Calculated properties

## lanthanum yttrium oxide (LaYO3) (R-3, No. 148)
PBEsol results
stiffness matrix element C44: 47.07 GPa
Poisson's ratio (Voigt–Reuss–Hill average): 0.329
longitudinal sound speed in the polycrystalline material: 5.683 km/s
polycrystalline shear wave velocity: 2.866 km/s
Debye temperature derived from elastic moduli: 382.5 K

## ZrMo4, slab model of the (100) surface, about 7 Å thick ({210} on the underlying cubic axes)
optPBE-vdW results
WF: 4.49 eV

## (100)-oriented Pd3Se surface (Cmcm, No. 63), 11.5 Å film
TM results
average DOS within approximately ±0.2 eV of the Fermi level: 0.614 states/eV per atom

## Ti2Mo5 (R-3m, No. 166)
r2SCAN results
formation enthalpy: -0.13 eV per atom

## YWN3 (Pm, No. 6), S_N (site 2 of 3), 1 in 21
r2SCAN+D3(BJ)-ATM+SOC results
remark: doubtful: it includes the strain energy of another functional's geometry
substitutional energy: 0.26 eV

## Sr2RhCuO6, slab model of the (100) surface, about 10 Å thick, with S for the outermost O
HSE06 results
remark: doubtful
EA: 5.41 eV

## D022 HfGa3 (I4/mmm)
LDA results
average DOS within approximately ±0.4 eV of the Fermi level: 0.279 states/eV per atom

## NaMoO2 (P-1, No. 2)
PBEsol results
calculated widest gap in the density of states around EF: 1.075 eV
calculated HOMO-LUMO gap: 1.075 eV

## (100)-oriented SrMnRhGe2 surface (I-4m2, No. 119), 6.2 Å film
HSE06 results
magnetic moment per atom: 0.72 Bohr magnetons per atom

## Hf4Ta3C7 (C2/m, No. 12)
rev-vdW-DF2 results
average DOS within approximately ±0.4 eV of the Fermi level: 0.242 states/eV per atom

## Nb3Ru4Cu (I4/mmm), neutral Nb vacancy (8-fold site), 32-atom cell, from the pure elements
PET-OMAD-S (machine-learned potential) results
defect formation enthalpy ΔHf: 2.74 eV

## Mg2Pb3S4Se (C2/m), neutral Mg-on-Pb antisite (next to 3 S and 3 Se), 30-atom cell, from the pure elements
HSE06 results
remark: doubtful: it includes the strain energy of another functional's geometry
defect formation enthalpy ΔHf: -1.67 eV